Simulation summary

an N dangling bond (backed by two Ga and one Al) with O in place of the N near the interface of Si3N4 on the polar faces of Al0.25Ga0.75N, 1.1 Å into the Al0.25Ga0.75N from interface 2, the N face, (000-1), of Al0.25Ga0.75N against Si3N4 by DFT (r2SCAN) (remark: one site in one model; not checked against measurements) -> passivation energy with atoms taken from or released to O2 and N2 molecules, E_F at mid-gap of Al0.25Ga0.75N (negative exothermic) -4.03 eV